Computed values

vdW-DF-cx predicts that NbAu (Pnma) has a calculated band gap of 0.00 eV. BEEF-vdW predicts that LaInHgTe3 (Cmcm) has a formation energy of -0.74 eV per atom. HSE06 hybrid DFT gives Ti3TaNb2GeSi2 (#44) (remark: doubtful: it includes the strain energy of another functional's geometry) a formation energy of -0.71 eV per atom. PET-OMat-S (machine-learned potential) gives SnSiC4P8 (P-43m) a lowest optical phonon at the zone centre (negative if imaginary) of -259.5 cm⁻¹.